Formula & Case & Method & Remark & Result \\
\hline
otherwise H-covered Si(110) & reaction SnH3* → SnH* + H2(g) (elimination from an adsorbed fragment; the group's H leaves with one of its own H atoms) at two bonded surface atoms (Si-SnH3 and Si-H), 1.25 nm² cell & transition-state theory on ωB97M-V//r2SCAN+rVV10 with a CCSD(T) cluster correction & not checked against measurements; a higher saddle may lie on the way; the surface rearranged as it relaxed & log k (base 10, s⁻¹), 400 °C 2.4; log k (base 10, s⁻¹), 600 °C 5.0; log k (base 10, s⁻¹), 800 °C 6.5; log k (base 10, s⁻¹), 1000 °C 7.6 \\
clean Si(001)-2×1 with +1.5% in-plane biaxial strain & reaction Ge (adatom) + Si (top layer) → Ge (top layer) + Si (adatom) (an adatom's exchange into the top layer), A = 2.44 nm² per surface cell & transition-state theory on HSE06-D3(BJ)//r2SCAN+rVV10 & not checked against measurements; a bare dimer is flat rather than buckled in some state; a spin crossing wasn't calculated; its electronic state is in doubt; on this stretched face a flat dimer may be lower & log10(k/s⁻¹) from an intermediate at 400 °C 2.5; log10(k/s⁻¹) from an intermediate at 600 °C 4.9; log10(k/s⁻¹) from an intermediate at 800 °C 6.4; log10(k/s⁻¹) from an intermediate at 1000 °C 7.5 \\
SiO₂(101) (α-cristobalite, 4.9 single silanols/nm²) & reaction O-H* + SiH3(NMe2) → O-SiH3* + HNMe2 (first ligand exchange), in-plane supercell area of 1.63 nm² & transition-state theory on rev-vdW-DF2//r2SCAN+rVV10 & r2SCAN+rVV10 missed its lab check on barriers & log_10 k(300 °C) for barrier crossing by the adsorbed reactant (k in s⁻¹) 8.3; log_10 k(400 °C) for barrier crossing by the adsorbed reactant (k in s⁻¹) 8.7 \\